B2BaIr2 in Fddd, no. 70; r2SCAN; nearest neighbours (Ir–B) 2.16 Å; nearest neighbours (Ba–Ir) 3.12 Å
CaFe5O22P5 in P-1, no. 2; r2SCAN+U; nearest neighbours (O–O) 1.41 Å; nearest neighbours (P–O) 1.51 Å; nearest neighbours (Fe–O) 1.88 Å; nearest neighbours (Ca–O) 2.31 Å
AgAu3Ba2Ga4 in P-4m2, no. 115; r2SCAN; nearest neighbours (Ag–Ga) 2.66 Å; nearest neighbours (Au–Ga) 2.66 Å; nearest neighbours (Ba–Ga) 3.49 Å
Br6PuTh in R-3, no. 148; r2SCAN+rVV10; nearest neighbours (Th–Br) 2.85 Å; nearest neighbours (Pu–Br) 2.99 Å
Sb3Se4 in C2/m, no. 12; r2SCAN+rVV10; nearest neighbours (Sb–Se) 2.79 Å
Br14FeZr6 in Cmce, no. 64; r2SCAN+rVV10; nearest neighbours (Fe–Zr) 2.41 Å; nearest neighbours (Zr–Br) 2.68 Å
AgAl2Y6 in Immm, no. 71; r2SCAN; nearest neighbours (Al–Al) 2.56 Å; nearest neighbours (Y–Al) 2.94 Å; nearest neighbours (Y–Ag) 3.17 Å
Ca3IrSn3 in C2/m; r2SCAN; nearest neighbours (Ir–Sn) 2.65 Å; nearest neighbours (Sn–Sn) 2.90 Å; nearest neighbours (Ca–Ir) 3.17 Å; nearest neighbours (Ca–Sn) 3.19 Å
HK3MoOS4 in Pmn21, no. 31; r2SCAN+rVV10; nearest neighbours (H–S) 1.35 Å; nearest neighbours (Mo–O) 1.73 Å; nearest neighbours (Mo–S) 2.20 Å; nearest neighbours (K–O) 2.69 Å
MnInAlS4 in I-4; r2SCAN; nearest neighbours (Al–S) 2.27 Å; nearest neighbours (Mn–S) 2.43 Å; nearest neighbours (In–S) 2.48 Å
C26H42N4 in P-1, no. 2; r2SCAN+rVV10; nearest neighbours (C–H) 1.08 Å; nearest neighbours (C–C) 1.39 Å; nearest neighbours (C–N) 1.42 Å
Y4AuGa3 in Pmm2; r2SCAN; nearest neighbours (Ga–Ga) 2.62 Å; nearest neighbours (Au–Ga) 2.78 Å; nearest neighbours (Y–Ga) 3.01 Å; nearest neighbours (Y–Au) 3.02 Å
LuBiCd2O6 in R-3; r2SCAN; nearest neighbours (Bi–O) 2.10 Å; nearest neighbours (Cd–O) 2.19 Å; nearest neighbours (Lu–O) 2.21 Å
Al3Ca2Sn in R-3m, no. 166; r2SCAN; nearest neighbours (Al–Al) 2.79 Å; nearest neighbours (Al–Sn) 2.98 Å; nearest neighbours (Ca–Sn) 3.30 Å
Nb3PSe3 in P63/m, no. 176; r2SCAN; nearest neighbours (Nb–P) 2.55 Å; nearest neighbours (Nb–Se) 2.58 Å
B2K2O6Ti in R-3m, no. 166; r2SCAN; nearest neighbours (B–O) 1.38 Å; nearest neighbours (Ti–O) 1.96 Å; nearest neighbours (K–O) 2.74 Å